DFT results

[DFT (PBEsol)] Nb3Mn5Co3Ga (P3m1, #156) (remark: without LO-TO splitting): highest Γ-point phonon frequency = 372 cm⁻¹
[GFN1-xTB (tight binding)] Pb4HgSe2Te3 (I4mm, #107) (remark: without LO-TO splitting): highest Γ-point phonon frequency = 176 cm⁻¹
[DFT (PBEsol)] Tl5Sn3 (P4/mmm, #123) (remark: without LO-TO splitting): highest Γ-point phonon frequency = 89 cm⁻¹
[DFT (PBEsol)] Sr2Ca2Sb2S (I4/mmm, #139) (remark: without LO-TO splitting): highest Γ-point phonon frequency = 417 cm⁻¹